Simulation summary

With r2SCAN with semicore states, we obtain for a Ga atom (bonded to 4 O at 1.82 to 1.87 Å) in a-InGaZnO4 (cooling rate 3 K/ps) (defect-free, quenched sample 2) (remark: such values missed their lab check; a learned potential made the glass) a quadrupole interaction constant C_Q of the ⁷¹Ga nucleus of 13.3 MHz.